First-principles data

compound  space group  functional  remark  highest zone-center phonon frequency [cm⁻¹]
ditin trisulfide  P-3m1  DFT-LDA  without LO-TO splitting  290
alpha-titanium  -  AM05  without LO-TO splitting  194